Simulation summary

## Mn3Sb2Ti2 (space group R3m, No. 160)
r2SCAN results
Ti-projected spin moment magnitude from a calculation with spin-orbit coupling: 1.33 μ_B
net spin magnetisation including spin-orbit coupling: 6.68 μB per formula unit

## TiMnPt2 (space group P4/mmm)
r2SCAN results
Ti-projected spin moment magnitude from a calculation with spin-orbit coupling: 0.78 μ_B
Mn-projected spin moment magnitude from a calculation with spin-orbit coupling: 3.63 μ_B
net spin magnetisation including spin-orbit coupling: 2.90 μB per formula unit

## Fr2KEuBr6 (space group Fm-3m)
r2SCAN+rVV10 results
Eu-projected spin moment magnitude from a calculation with spin-orbit coupling: 6.18 μ_B
net spin magnetisation including spin-orbit coupling: 5.99 μB per formula unit

## CsCmO3 (space group Pm-3m, No. 221)
r2SCAN results
absolute local spin moment on curium including SOC: 5.10 μ_B
O-projected spin moment magnitude from a calculation with spin-orbit coupling: 0.26 μ_B
net spin magnetisation including spin-orbit coupling: 4.84 μB per formula unit

## Au12Mg3Mn (space group P4/mmm, No. 123)
r2SCAN results
Mn-projected spin moment magnitude from a calculation with spin-orbit coupling: 4.40 μ_B

## Ca2NpO6Rb3 (space group C2/m, No. 12)
r2SCAN results
Np-projected spin moment magnitude from a calculation with spin-orbit coupling: 1.70 μ_B
net spin magnetisation including spin-orbit coupling: 1.87 μB per formula unit

## Ta5Mo4Co (space group P4/mmm)
r2SCAN results
Co-projected spin moment magnitude from a calculation with spin-orbit coupling: 1.54 μ_B
net spin magnetisation including spin-orbit coupling: 1.06 μB per formula unit

## Cs2KUS4 (space group P2/m)
r2SCAN+rVV10 results
U-projected spin moment magnitude from a calculation with spin-orbit coupling: 1.07 μ_B